Computed values

r2SCAN run on tungsten germanide W5Ge3 (space group I4/mcm, tetragonal) finished: ρ_calc = 15.62 g/cm3, crystal binding energy relative to isolated atoms = 6.21 eV atom⁻¹, density of states at the Fermi energy = 0.50 per eV per atom
r2SCAN run on Pt2WO5 (space group P1) finished: ρ_calc = 9.76 g/cm3, energy above the convex hull of competing phases = 89 meV atom⁻¹, crystal binding energy relative to isolated atoms = 5.51 eV atom⁻¹, density of states at the Fermi energy = 0.23 per eV per atom
r2SCAN run on WCo4Pd5 (space group Cmmm) finished: ρ_calc = 11.78 g/cm3, energy above the convex hull of competing phases = 116 meV atom⁻¹, crystal binding energy relative to isolated atoms = 4.68 eV atom⁻¹, density of states at the Fermi energy = 0.77 per eV per atom
r2SCAN run on intermetallic Zr2Nb5WFe11 (space group P-6m2, hexagonal) finished: ρ_calc = 8.71 g/cm3, energy above the convex hull of competing phases = 55 meV atom⁻¹, crystal binding energy relative to isolated atoms = 5.44 eV atom⁻¹, density of states at the Fermi energy = 0.84 per eV per atom
r2SCAN run on yttrium niobium fluoride YNbF6 (space group Imm2, orthorhombic) finished: ρ_calc = 4.17 g/cm3, energy above the convex hull of competing phases = 97 meV atom⁻¹, crystal binding energy relative to isolated atoms = 5.68 eV atom⁻¹
r2SCAN run on Ba2LaTc2O6N (space group I4/mmm, tetragonal) finished: ρ_calc = 6.98 g/cm3, energy above the convex hull of competing phases = 81 meV atom⁻¹, crystal binding energy relative to isolated atoms = 5.87 eV atom⁻¹
r2SCAN run on intermetallic Fe3Pd2Pt (space group Cmmm, orthorhombic) finished: ρ_calc = 11.55 g/cm3, energy above the convex hull of competing phases = 9 meV atom⁻¹, crystal binding energy relative to isolated atoms = 4.84 eV atom⁻¹, density of states at the Fermi energy = 0.61 per eV per atom
r2SCAN+rVV10 run on BiCu3O4 (space group Pbcm) finished: ρ_calc = 7.34 g/cm3, energy above the convex hull of competing phases = 124 meV atom⁻¹, crystal binding energy relative to isolated atoms = 4.10 eV atom⁻¹
r2SCAN+rVV10 run on TiO2(CO2) (space group R-3m) finished: ρ_calc = 2.58 g/cm3, energy above the convex hull of competing phases = 177 meV atom⁻¹, crystal binding energy relative to isolated atoms = 6.21 eV atom⁻¹
r2SCAN+rVV10 run on molybdenum technetium bromide MoTcBr7 (space group C2/m, monoclinic) finished: ρ_calc = 5.28 g/cm3, energy above the convex hull of competing phases = 57 meV atom⁻¹, crystal binding energy relative to isolated atoms = 3.16 eV atom⁻¹
r2SCAN run on ErMo3 (space group P4/n) finished: ρ_calc = 9.68 g/cm3, energy above the convex hull of competing phases = 105 meV atom⁻¹, density of states at the Fermi energy = 0.73 per eV per atom
r2SCAN+rVV10 run on scandium magnesium platinum phosphide Sc3MgPtP5 (space group P3m1, trigonal) finished: ρ_calc = 4.63 g/cm3, energy above the convex hull of competing phases = 102 meV atom⁻¹, crystal binding energy relative to isolated atoms = 5.08 eV atom⁻¹, density of states at the Fermi energy = 0.12 per eV per atom
r2SCAN run on Sc3VC4 (space group Immm) finished: ρ_calc = 4.16 g/cm3, energy above the convex hull of competing phases = 54 meV atom⁻¹, density of states at the Fermi energy = 0.33 per eV per atom
r2SCAN run on manganese cobalt germanide MnCoGe2 (space group P6_3/mmc, hexagonal) finished: ρ_calc = 7.79 g/cm3, energy above the convex hull of competing phases = 220 meV atom⁻¹, crystal binding energy relative to isolated atoms = 3.89 eV atom⁻¹, density of states at the Fermi energy = 0.52 per eV per atom
r2SCAN run on calcium titanium vanadium nitride Ca3Ti2VN6 (space group P-1, triclinic) finished: ρ_calc = 3.71 g/cm3, energy above the convex hull of competing phases = 46 meV atom⁻¹, crystal binding energy relative to isolated atoms = 5.62 eV atom⁻¹
r2SCAN+rVV10 run on palladium indium antimonide Pd2InSb3 (space group P2_1, monoclinic), spin polarisation off finished: ρ_calc = 8.39 g/cm3, crystal binding energy relative to isolated atoms = 3.66 eV atom⁻¹, density of states at the Fermi energy = 0.279 per eV per atom
r2SCAN+rVV10 run on ZnMn2SiS5 (space group C222_1, orthorhombic) finished: ρ_calc = 3.18 g/cm3, energy above the convex hull of competing phases = 28 meV atom⁻¹, crystal binding energy relative to isolated atoms = 4.15 eV atom⁻¹
r2SCAN+rVV10 run on CuGaGeP3 (space group C2, monoclinic) finished: ρ_calc = 4.42 g/cm3, energy above the convex hull of competing phases = 36 meV atom⁻¹, crystal binding energy relative to isolated atoms = 3.88 eV atom⁻¹, density of states at the Fermi energy = 0.14 per eV per atom
r2SCAN run on Re5B7 (space group P63/mmc) finished: ρ_calc = 14.25 g/cm3, energy above the convex hull of competing phases = 196 meV atom⁻¹, crystal binding energy relative to isolated atoms = 6.97 eV atom⁻¹, density of states at the Fermi energy = 0.44 per eV per atom
r2SCAN run on nickel tungsten oxide NiW2O6 (space group P2_1/c, monoclinic) finished: ρ_calc = 8.93 g/cm3, energy above the convex hull of competing phases = 53 meV atom⁻¹, crystal binding energy relative to isolated atoms = 6.20 eV atom⁻¹
r2SCAN+U run on CoRuO2(BO3) (space group P-3, trigonal) finished: ρ_calc = 5.38 g/cm3, energy above the convex hull of competing phases = 96 meV atom⁻¹, density of states at the Fermi energy = 0.32 per eV per atom
r2SCAN run on silver aluminum tin germanide Ag2AlSn3Ge3 (space group Pmma, orthorhombic), spin polarisation off finished: ρ_calc = 6.09 g/cm3, crystal binding energy relative to isolated atoms = 3.38 eV atom⁻¹, density of states at the Fermi energy = 0.112 per eV per atom
r2SCAN run on lithium lutetium oxide LiLuO2 (space group I4_1/amd, tetragonal) finished: ρ_calc = 7.46 g/cm3, energy above the convex hull of competing phases = 8 meV atom⁻¹, crystal binding energy relative to isolated atoms = 6.03 eV atom⁻¹
r2SCAN+U+rVV10 run on niobium vanadium oxide Nb2VO7 (space group C2, monoclinic) finished: ρ_calc = 4.39 g/cm3, energy above the convex hull of competing phases = 45 meV atom⁻¹